Relaxed structures from a DFT study of the aqueous equilibrium [Fe(C2H6O7P2)(H2O)4] ⇌ [Fe(C2H5O7P2)(H2O)4]⁻ + H⁺; ligand, in any protonation state: 1-hydroxyethane-1,1-diphosphonate

They can include metastable forms and fragments. Learned potentials proposed many of the starting structures.

A dissolved species (2 C, 1 Fe, 15 H, 12 O and 2 P atoms, charge -1, quintet), relaxed in B3LYP-D4 in a continuum of water:
32
pbc="F F F"
Fe 1.412 -0.067 -1.11
O -0.141 -1.144 -0.471
P -1.646 -0.864 -0.273
O -2.487 -2.122 -0.349
O -2.118 0.268 -1.202
C -1.875 -0.276 1.494
C -0.922 -0.997 2.454
O -3.243 -0.582 1.849
P -1.714 1.557 1.669
O -2.196 2.009 3.015
O -2.742 2.115 0.559
O -0.302 1.967 1.282
H -1.025 -2.087 2.34
H -1.167 -0.733 3.494
H 0.124 -0.729 2.262
O 1.958 0.703 0.858
O 0.135 1.719 -1.423
O 3.089 1.141 -1.823
O 2.818 -1.75 -0.907
O 1.165 -0.571 -3.239
H -2.633 1.557 -0.269
H -3.473 -1.39 1.352
H 1.121 1.141 1.187
H 2.188 0.027 1.513
H -0.743 1.275 -1.561
H 0.03 2.061 -0.504
H 3.564 0.783 -2.59
H 3.77 1.311 -1.152
H 2.569 -2.56 -1.381
H 2.987 -2.034 0.005
H 0.36 -0.207 -3.641
H 1.137 -1.52 -3.436

A dissolved species (2 C, 1 Fe, 13 H, 11 O and 2 P atoms, charge -1, quintet), relaxed in B3LYP-D4 in a continuum of water:
29
pbc="F F F"
Fe 1.186 -0.621 0.967
O 1.048 0.823 -0.646
P -0.217 1.664 -0.653
O -0.546 2.381 0.63
O -0.069 2.815 -1.78
C -1.62 0.634 -1.27
C -2.945 1.369 -1.088
O -1.387 0.442 -2.683
P -1.61 -1.07 -0.468
O -0.814 -0.931 0.855
O -3.031 -1.521 -0.233
O -0.827 -1.911 -1.49
H -3.172 1.508 -0.022
H -2.911 2.361 -1.567
H -3.759 0.788 -1.544
O 3.301 -0.101 1.043
O 1.592 -2.019 2.594
O 0.782 0.969 2.475
O 1.584 -2.168 -0.542
H 0.047 2.452 -2.675
H -0.97 -0.44 -2.763
H 3.912 -0.84 1.198
H 3.622 0.335 0.237
H 1.356 -2.947 2.434
H 1.193 -1.796 3.45
H 0.29 1.634 1.921
H 1.572 1.426 2.803
H 0.684 -2.177 -1
H 1.709 -3.059 -0.182

A dissolved species (2 C, 1 Fe, 13 H, 11 O and 2 P atoms, charge -1, quintet), relaxed in B3LYP-D4 in a continuum of water:
29
pbc="F F F"
Fe 1.317 -0.087 1.012
O -0.629 -1.024 0.715
P -1.767 -0.06 0.427
O -1.904 1.121 1.348
O -3.169 -0.859 0.547
C -1.629 0.466 -1.334
C -2.045 -0.67 -2.275
O -2.507 1.59 -1.527
P 0.13 1.041 -1.716
O 0.834 1.309 -0.359
O -0.093 2.319 -2.504
O 0.851 -0.078 -2.464
H -1.483 -1.591 -2.067
H -3.119 -0.88 -2.159
H -1.86 -0.383 -3.321
O 3.309 0.657 1.52
O 2.212 -1.337 -0.609
O 0.439 1.111 2.649
O 1.724 -1.711 2.396
H -3.173 -1.735 0.125
H -1.972 2.257 -2.004
H 3.373 1.596 1.755
H 3.988 0.515 0.842
H 1.732 -0.949 -1.407
H 1.916 -2.258 -0.555
H -0.48 1.254 2.296
H 0.827 1.994 2.747
H 0.919 -2.124 2.749
H 2.26 -1.485 3.174

A dissolved species (2 C, 1 Fe, 13 H, 11 O and 2 P atoms, charge -1, quintet), relaxed in B3LYP-D4 in a continuum of water:
29
pbc="F F F"
Fe -1.58 -0.353 -0.43
O -0.241 -0.58 1.271
P 0.637 0.623 1.557
O -0.046 1.965 1.617
O 1.316 0.293 2.989
C 2.015 0.638 0.331
C 3.04 -0.457 0.648
O 2.656 1.926 0.403
P 1.339 0.434 -1.421
O -0.179 0.752 -1.37
O 2.113 1.476 -2.207
O 1.553 -1.013 -1.856
H 3.796 -0.511 -0.15
H 3.55 -0.229 1.596
H 2.562 -1.442 0.737
O -0.74 -2.191 -1.386
O -2.951 -1.638 0.657
O -2.445 1.435 0.54
O -3.12 -0.27 -1.98
H 1.808 1.039 3.371
H 2.754 2.217 -0.526
H 0.188 -1.86 -1.603
H -0.614 -2.9 -0.738
H -3.898 -1.479 0.508
H -2.834 -1.617 1.621
H -2.743 2.116 -0.083
H -1.635 1.807 0.984
H -2.93 -0.793 -2.776
H -3.371 0.61 -2.304

A dissolved species (2 C, 1 Fe, 13 H, 11 O and 2 P atoms, charge -1, quintet), relaxed in B3LYP-D4 in a continuum of water:
29
pbc="F F F"
Fe 1.235 -0.684 0.854
O 1.023 0.836 -0.674
P -0.252 1.658 -0.592
O -0.548 2.298 0.739
O -0.156 2.873 -1.656
C -1.662 0.643 -1.217
C -2.989 1.347 -0.95
O -1.476 0.531 -2.646
P -1.603 -1.103 -0.511
O -0.762 -1.028 0.789
O -3.01 -1.586 -0.253
O -0.846 -1.876 -1.604
H -3.182 1.424 0.129
H -2.984 2.364 -1.374
H -3.811 0.78 -1.411
O 3.349 -0.159 0.873
O 1.716 -2.159 2.392
O 0.851 0.809 2.466
O 1.606 -2.131 -0.757
H -0.052 2.564 -2.573
H -1.052 -0.339 -2.788
H 3.535 0.735 0.542
H 3.784 -0.208 1.74
H 1.638 -3.094 2.141
H 1.221 -2.075 3.223
H 0.335 1.494 1.961
H 1.643 1.261 2.794
H 0.69 -2.134 -1.183
H 1.76 -3.039 -0.455

A dissolved species (2 C, 1 Fe, 15 H, 12 O and 2 P atoms, charge -1, quintet), relaxed in B3LYP-D4 in a continuum of water:
32
pbc="F F F"
Fe 1.022 0.463 1.518
O 0.718 1.183 -0.322
P 0.84 0.404 -1.657
O 1.616 -0.893 -1.413
O 1.365 1.277 -2.783
C -0.901 -0.05 -2.245
C -1.034 -1.555 -2.498
O -1.123 0.647 -3.489
P -2.215 0.541 -1.086
O -2.141 -0.24 0.215
O -3.6 0.118 -1.835
O -2.247 2.035 -1.019
H -0.947 -2.13 -1.567
H -2.009 -1.778 -2.956
H -0.246 -1.892 -3.187
O -0.972 1.136 2.188
O 0.136 -1.506 0.938
O 2.996 -0.35 0.815
O 1.945 2.252 2.33
O 1.394 -0.484 3.435
H -0.294 1.142 -3.66
H -3.808 -0.828 -1.767
H -1.565 0.665 1.54
H -1.232 0.818 3.066
H 0.621 -1.662 0.1
H -0.766 -1.215 0.646
H 2.671 -0.661 -0.076
H 3.267 -1.151 1.289
H 1.488 2.722 3.046
H 2.875 2.198 2.605
H 1.283 0.074 4.223
H 0.866 -1.281 3.604

A dissolved species (2 C, 1 Fe, 11 H, 10 O and 2 P atoms, charge -1, quintet), relaxed in B3LYP-D4 in a continuum of water:
26
pbc="F F F"
Fe 1.674 -0.207 -0.589
O 0.339 1.236 -0.888
P -1.181 1.045 -0.97
O -1.74 0.472 -2.228
O -1.819 2.525 -0.807
C -1.752 0.138 0.528
C -3.275 0.001 0.516
O -1.355 0.948 1.654
P -0.888 -1.543 0.69
O 0.147 -1.62 -0.457
O -1.912 -2.648 0.621
O -0.173 -1.4 2.049
H -3.75 0.994 0.483
H -3.616 -0.578 -0.353
H -3.61 -0.515 1.429
O 3.429 1.064 -0.739
O 2.584 -1.378 -2.093
O 2.222 -0.65 1.4
H -1.445 3.034 -0.068
H -0.789 0.365 2.203
H 3.633 1.439 -1.611
H 3.488 1.806 -0.117
H 3.541 -1.342 -2.248
H 2.331 -2.313 -2.157
H 1.343 -0.943 1.812
H 2.574 0.072 1.943

A dissolved species with 12 outer waters (2 C, 1 Fe, 37 H, 23 O and 2 P atoms, charge -1, quintet), relaxed in B3LYP-D4 in a continuum of water:
65
pbc="F F F"
Fe 1.643 -0.509 0.606
O 1.344 0.726 -1.035
P 0.222 1.763 -1.093
O 0.206 2.71 0.079
O 0.417 2.595 -2.431
C -1.406 0.891 -1.302
C -2.555 1.863 -1.054
O -1.486 0.433 -2.664
P -1.493 -0.628 -0.213
O -0.513 -0.358 0.952
O -2.915 -0.845 0.272
O -1.002 -1.754 -1.133
H -2.58 2.18 -0.004
H -2.453 2.758 -1.687
H -3.508 1.372 -1.292
O 3.854 -0.495 0.421
O 1.846 -1.957 2.144
O 1.77 1.296 1.882
O 1.575 -2.099 -0.957
H 0.731 2.025 -3.207
H -1.14 -0.48 -2.688
H 4.205 -1.374 0.209
H 4.087 0.069 -0.357
H 1.804 -2.865 1.749
H 1.058 -1.91 2.745
H 1.216 1.951 1.387
H 2.66 1.681 1.917
H 0.586 -2.058 -1.122
H 1.732 -2.975 -0.547
O -1.509 4.105 1.575
H -0.878 3.679 0.94
H -0.973 4.734 2.08
O 1.264 1.063 -4.394
H 0.473 0.758 -4.866
H 1.686 0.246 -4.029
O -0.524 -1.522 3.385
H -0.269 -0.768 3.959
H -0.655 -1.095 2.5
O 0.412 0.965 4.424
H 1.065 1.034 3.7
H -0.401 1.313 3.987
O 1.481 -4.272 0.784
H 0.491 -4.33 0.678
H 1.8 -5.173 0.942
O -1.671 1.602 2.76
H -1.264 1.028 2.075
H -1.631 2.516 2.393
O -2.82 -2.865 2.194
H -2.936 -2.138 1.535
H -2.185 -2.496 2.835
O -4.233 0.62 2.164
H -3.438 1.064 2.528
H -3.834 0.078 1.442
O -1.162 -4.133 0.301
H -1.122 -3.341 -0.289
H -1.725 -3.82 1.047
O 3.898 1.025 -1.826
H 2.939 1.137 -1.61
H 4.258 1.914 -1.959
O 2.701 -1.077 -3.345
H 2.303 -1.489 -2.545
H 3.344 -0.44 -2.977
O -1.838 1.93 -4.958
H -1.26 2.704 -4.887
H -1.689 1.438 -4.12

A dissolved species with 12 outer waters (2 C, 1 Fe, 37 H, 23 O and 2 P atoms, charge -1, quintet), relaxed in B3LYP-D4 in a continuum of water:
65
pbc="F F F"
Fe 1.123 -0.353 0.694
O 1.17 1.37 -0.655
P -0.061 2.265 -0.704
O -0.586 2.696 0.648
O 0.28 3.599 -1.502
C -1.372 1.408 -1.688
C -2.694 2.162 -1.575
O -0.952 1.403 -3.07
P -1.521 -0.388 -1.163
O -0.904 -0.506 0.249
O -2.983 -0.784 -1.188
O -0.664 -1.13 -2.201
H -3.073 2.136 -0.545
H -2.565 3.214 -1.873
H -3.443 1.699 -2.233
O 3.164 0.044 1.156
O 1.037 -2.119 1.971
O 0.592 0.972 2.404
O 1.691 -1.612 -1.011
H 0.711 3.459 -2.4
H -0.58 0.513 -3.236
H 3.523 -0.645 1.766
H 3.787 0.105 0.384
H 0.886 -2.923 1.422
H 0.335 -2.091 2.678
H 0.155 1.719 1.928
H 1.378 1.354 2.823
H 0.895 -1.48 -1.592
H 1.632 -2.545 -0.717
O 0.913 -4.082 0.06
H 0.232 -4.123 -0.659
H 1.356 -4.943 0.067
O 1.238 3.013 -3.907
H 1.914 2.348 -3.642
H 0.421 2.478 -3.968
O -4.798 -0.356 0.805
H -4.152 -0.363 1.541
H -4.202 -0.469 0.026
O -3.413 -3.471 -0.7
H -3.334 -2.497 -0.829
H -2.601 -3.799 -1.136
O -0.85 -1.909 3.881
H -0.47 -1.445 4.642
H -1.475 -1.259 3.463
O -2.653 2.469 2.408
H -1.954 2.587 1.722
H -2.333 2.968 3.174
O 2.78 0.984 -2.745
H 2.514 0.166 -3.192
H 2.141 1.081 -1.986
O -2.477 -0.295 2.445
H -1.929 -0.385 1.623
H -2.523 0.68 2.585
O 0.614 4.72 2.087
H 0.21 4.004 1.544
H 1.549 4.477 2.148
O 4.784 0.243 -1.004
H 5.425 0.966 -0.93
H 4.146 0.533 -1.701
O -0.898 -3.831 -1.949
H -0.736 -4.278 -2.792
H -0.814 -2.857 -2.133
O 3.604 -1.978 2.95
H 4.131 -2.732 2.648
H 2.676 -2.189 2.688

A dissolved species with 12 outer waters (2 C, 1 Fe, 39 H, 24 O and 2 P atoms, charge -1, quintet), relaxed in B3LYP-D4 in a continuum of water:
68
pbc="F F F"
Fe 1.735 0.469 -1.192
O 0.387 -0.843 -0.436
P -1.108 -0.801 -0.081
O -1.802 -2.121 -0.39
O -1.803 0.422 -0.7
C -1.249 -0.62 1.773
C -0.206 -1.458 2.515
O -2.58 -1.057 2.12
P -1.136 1.149 2.287
O -1.471 1.321 3.742
O -2.295 1.86 1.427
O 0.217 1.683 1.853
H -0.252 -2.504 2.178
H -0.41 -1.43 3.596
H 0.81 -1.08 2.34
O 2.512 0.707 0.866
O 0.332 2.164 -0.851
O 3.229 1.909 -1.788
O 3.217 -1.119 -1.645
O 1.044 0.324 -3.269
H -2.284 1.459 0.503
H -2.787 -1.82 1.55
H 1.714 0.975 1.39
H 2.79 -0.145 1.235
H -0.532 1.72 -1.007
H 0.341 2.225 0.132
H 3.015 2.286 -2.683
H 3.296 2.667 -1.186
H 2.991 -1.546 -2.51
H 4.138 -0.825 -1.715
H 0.048 0.302 -3.365
H 1.375 -0.522 -3.653
O -1.572 4.448 0.34
H -0.896 4.12 -0.275
H -1.858 3.639 0.807
O -0.707 3.796 4.814
H 0.003 4.013 4.173
H -1.022 2.922 4.496
O 0.247 -3.933 -3.38
H 0.185 -4.122 -2.4
H 0.276 -4.797 -3.819
O -0.053 -4.233 -0.732
H 0.782 -3.889 -0.344
H -0.704 -3.504 -0.571
O 2.145 -2.095 -3.924
H 2.611 -2.312 -4.745
H 1.49 -2.827 -3.767
O 1.247 4.038 2.756
H 0.898 3.179 2.411
H 2.123 3.824 3.111
O -1.624 0.232 -3.423
H -1.777 0.412 -2.463
H -1.821 -0.734 -3.484
O -3.852 1.267 5.022
H -2.992 1.347 4.536
H -3.687 1.669 5.888
O 2.117 -2.813 0.369
H 2.779 -2.544 -0.293
H 1.445 -2.101 0.259
O -2.161 -2.474 -3.134
H -2.1 -2.377 -2.153
H -1.366 -3.002 -3.362
O -3.525 -1.528 4.728
H -3.72 -0.598 4.973
H -3.127 -1.437 3.837
O 2.295 2.561 -4.226
H 1.771 1.736 -4.081
H 2.874 2.369 -4.979

A dissolved species with 12 outer waters (2 C, 1 Fe, 39 H, 24 O and 2 P atoms, charge -1, quintet), relaxed in B3LYP-D4 in a continuum of water:
68
pbc="F F F"
Fe 1.349 0.15 -0.325
O -0.503 -0.685 -0.101
P -1.949 -0.187 -0.264
O -2.889 -1.341 -0.619
O -2.044 0.985 -1.251
C -2.559 0.415 1.393
C -2.015 -0.449 2.535
O -3.998 0.344 1.357
P -2.171 2.201 1.673
O -2.884 2.716 2.89
O -2.797 2.925 0.384
O -0.661 2.372 1.668
H -2.253 -1.508 2.352
H -2.481 -0.146 3.484
H -0.927 -0.353 2.63
O 1.408 0.735 1.793
O 0.44 2.102 -0.845
O 3.301 1.061 -0.523
O 2.235 -1.824 0.281
O 1.451 -0.293 -2.467
H -2.575 2.379 -0.424
H -4.234 -0.481 0.896
H 0.578 1.258 1.94
H 1.402 -0.05 2.389
H -0.412 1.833 -1.258
H 0.135 2.418 0.036
H 3.422 1.429 -1.435
H 3.393 1.808 0.123
H 3.179 -1.858 -0.015
H 1.757 -2.568 -0.135
H 0.573 -0.137 -2.917
H 1.676 -1.237 -2.667
O 4.792 -1.289 -0.413
H 4.434 -0.375 -0.478
H 5.079 -1.512 -1.312
O -2.401 -3.889 0.267
H -3.02 -4.46 -0.212
H -2.628 -2.969 -0.02
O 3.233 2.773 1.598
H 2.572 3.502 1.567
H 2.685 2.013 1.899
O -1.952 -2.498 -2.994
H -1.163 -2.929 -2.619
H -2.384 -2.119 -2.194
O 1.809 -2.948 -2.983
H 1.177 -3.218 -2.278
H 2.666 -3.306 -2.705
O -0.964 0.053 -3.61
H -1.408 0.491 -2.845
H -1.298 -0.873 -3.55
O -1.214 2.949 5.059
H -0.344 2.707 4.709
H -1.817 2.868 4.28
O 1.033 4.53 1.679
H 0.978 5.019 2.514
H 0.347 3.824 1.75
O 1.63 -1.725 2.964
H 1.942 -1.923 2.05
H 2.406 -1.852 3.531
O 0.072 -3.226 -0.88
H -0.661 -3.76 -0.508
H -0.197 -2.302 -0.65
O -5.083 -0.67 -2.114
H -4.834 0.157 -2.552
H -4.292 -0.903 -1.57
O 3.251 1.643 -3.162
H 3.999 1.306 -3.679
H 2.605 0.897 -3.117
